Simulation summary

When Co substituting for Al at the (112)[1-10] symmetric tilt grain boundary in θ-CuAl2 (most stable site, one solute atom per 0.83 nm²) is calculated with DFT (r2SCAN) (remark: a lower, rearranged form isn't counted), the r$_{min}$(Co–Al) measured from the solute is 2.42 angstrom, the r$_{min}$(Co–Cu) measured from the solute is 2.54 angstrom, the Hirshfeld magnetic moment of the Co solute is 0.00 μ_B and the cobalt solute atomic volume from Voronoi analysis is 12.3 Å3.